DFT results

intermetallic TaCu$_{5}$ [P$\bar{6}$2m] / EAM (force field) / bulk modulus B 134 GPa
AgY$_{2}$AsTe$_{2}$ [I$\bar{4}$m2] / DFT-PBEsol / bulk modulus B 45 GPa